{"compound": "Ga4SeS3", "space_group": "C2/m", "method": "rVV10", "B_0 [GPa]": 34}